First-principles data

We ran PBEsol on P substituting for Si (site 3 of 3) in Ge5Si3 [P3m1] (1 in 12) (remark: doubtful) and found that its cell spin magnetic moment is 0.225 μ_B and its maximum local spin moment is 0.016 μ_B. When a neutral vacancy on the Ge sublattice (VGe) (site 1 of 2) in ordered Ge₀.₅Si₀.₅O₂ [Cc] (24-atom supercell) is calculated with PBE, the cell spin magnetic moment is 4 μ_B. When a neutral As vacancy (next to 2 Al and 2 In) in InAl2As2Sb [Imm2] (30-atom cell) is calculated with r²SCAN (remark: doubtful), the cell spin magnetic moment is 0.247 μ_B and the maximum local spin moment is 0.024 μ_B. When P substituting for O (4-fold site) in hexagonal La2O3 [P-3m1] (16.7% P) is calculated with HSE06+D4 (remark: doubtful), the cell spin magnetic moment is 0.120 μ_B and the maximum local spin moment is 0.087 μ_B. When a C-on-N substitution (CN) in Ge₃N₄ [I4̄3d] (substitution level 1/16) is calculated with mBJ, the cell spin magnetic moment is 1 μ_B and the maximum local spin moment is 0.441 μ_B. When an As-on-S substitution (AsS) in a sheet of GaS (in-plane strain εxx = εyy = +1.2%, 25% As) is calculated with PBE (remark: doubtful: the moment doesn't fit the electron count, so bands are partly filled on this k-mesh), the cell spin magnetic moment is 0.647 μ_B and the maximum local spin moment is 0.092 μ_B. We ran PBE on a Bi-on-Sn substitution (BiSn) in Co₃InSnS₂ [R3̄m] (substitution level 1/4) and found that its cell spin magnetic moment is 1 μ_B and its maximum local spin moment is 0.120 μ_B. We ran PBEsol on a Ti-on-Sc substitution (TiSc) (site 2 of 2) in ScAlO₃ [R3] (substitution level 1/8) and found that its cell spin magnetic moment is 1 μ_B and its maximum local spin moment is 0.558 μ_B. When a C-on-N substitution (CN) (site 2 of 4) in ordered Ge₁.₅Si₁.₅N₄ [C2] (substitution level 1/16) is calculated with PBE, the cell spin magnetic moment is 1 μ_B and the maximum local spin moment is 0.721 μ_B. We ran PBE on a neutral vacancy on the Ta sublattice (VTa) in TaNbO₅ [C2/m] (28-atom supercell) (remark: doubtful: the moment doesn't fit the electron count, so bands are partly filled on this k-mesh) and found that its cell spin magnetic moment is 0.786 μ_B and its maximum local spin moment is 0.401 μ_B. When a Fe-on-Mn substitution (Fe_{Mn}) in β-Mn₂V₂O₇ (substitution level 1/6) is calculated with PBE (remark: not the ground state; doubtful: the moment doesn't fit the electron count, so bands are partly filled on this k-mesh), the cell spin magnetic moment is 29.16 μ_B and the maximum local spin moment is 3.823 μ_B. When an In-on-Si substitution (InSi) in HfSiC₂ [R3m] (dopant: In, 14.3%) is calculated with LAK (remark: doubtful), the cell spin magnetic moment is 0.313 μ_B and the maximum local spin moment is 0.015 μ_B.